Calculated properties

compound	space group	system	method	remark	result
Al4PtCoRu2	Cmmm, orthorhombic	-	DFT-PBEsol	-	near-Fermi-level density of states (DOS, window half-width ≈ 0.4 eV) 0.440 states/eV per atom; DOS spin polarization near E_F 0.16 %; largest local spin magnetic moment μ_spin 0.110 μ_B
ScCaSe2	R-3m, rhombohedral	(10-10)-oriented surface, 3.4 Å thick layer	SOGGA	-	work function φ 3.89 eV
Pd5MnMg4	P4/mmm, tetragonal	(110)-oriented surface, 8.5 Å thick layer	DFT-PBEsol	not the ground state	work function φ 4.13 eV
PrCo2B2	I4/mmm	(101) surface, 9.9 Å film	PBEsol+SOC	doubtful	near-Fermi-level density of states (DOS, window half-width ≈ 0.2 eV) 1.610 states/eV per atom